With r²SCAN+rVV10, we obtain for polar Pca2₁ ZrO₂ with cation-site fractions of 12.5% La and 6.25% Mo (stress-free, one Zr₂₆La₄Mo₂O₆₄ SQS, monodomain, 1 = long axis, 3 = polarization direction with fluorite as the nonpolar reference) (remark: not checked against measurements) a piezoelectric constant d33,f of a clamped film (along c) of -6.99 pm/V.

Calculations on polar Pca2₁ ZrO₂ with cation-site fractions of 6.25% Sr and 6.25% W (stress-free, one Zr₂₈Sr₂W₂O₆₄ SQS, monodomain, 1 = long axis, 3 = polarization direction with fluorite as the nonpolar reference) with PBEsol (remark: not checked against measurements) yield a piezoelectric constant d33,f of a clamped film (along c) of -5.65 pm/V.

Calculations on Pca2₁ HfO₂ with 12.5% Y on cation sites, compensated by vacancies on 3.12% of O sites ((001) thin film under +2% epitaxial strain, equal biaxial, one Hf₂₈Y₄O₆₂ SQS supercell, single-domain, Cartesian 1 along the longest lattice vector of the polar cell, 3 along +P with fluorite as the zero of polarization) with LDA (remark: not checked against measurements) yield a piezoelectric constant d33,f of a clamped film (along its normal) of -4.31 pm/V.

Calculations on polar orthorhombic (Pca21) HfO2 with Ba on 6.25% of the cation sites and W on 6.25% of the cation sites (stress-free, one quasi-random Hf28Ba2W2O64 cell, single domain, axis 1 the long one and 3 along the polarization as counted from fluorite) with HSE06 (remark: not checked against measurements) yield a piezoelectric constant d33,f of a clamped film (along c) of -7.29 pm/V.

With LDA, we obtain for Pca2₁ ZrO₂ with 6.25% Nd on cation sites, compensated by vacancies on 1.56% of O sites ((111) thin film under +2% epitaxial strain, equal biaxial, one Zr₃₀Nd₂O₆₃ SQS supercell, single-domain, Cartesian 1 along the longest lattice vector of the polar cell, 3 along +P with fluorite as the zero of polarization) (remark: not checked against measurements) a piezoelectric constant d33,f of a clamped film (along its normal) of 0.29 pm/V.

Calculations on polar orthorhombic (Pca21) HfO2 with Al on 6.25% of the cation sites and Mo on 3.12% of the cation sites (stress-free, one quasi-random Hf29Al2MoO64 cell, single domain, axis 1 the long one and 3 along the polarization as counted from fluorite) with r²SCAN+rVV10 (remark: not checked against measurements) yield a piezoelectric constant d33,f of a clamped film (along c) of -4.69 pm/V.

With PBEsol, we obtain for wurtzite ZnO doped with 8.33% Cd on the cation sites ((0001) layer biaxially strained by 0%, one quasi-random Zn₄₄Cd₄O₄₈ structure, one polar domain) (remark: the same calculation in r2SCAN+rVV10 missed its lab check; the gap is narrow, which makes responses unsure) a piezoelectric constant d33,f of a clamped film (along its normal) of 6.27 pm/V.

Calculations on wurtzite ZnO doped with 50% Ca on the cation sites (unstressed single-domain crystal, disorder represented by a single Zn₂₄Ca₂₄O₄₈ quasirandom cell) with r2SCAN (remark: the same calculation in r2SCAN+rVV10 missed its lab check) yield a piezoelectric constant d33,f of a clamped film (along c) of 25.66 pm/V.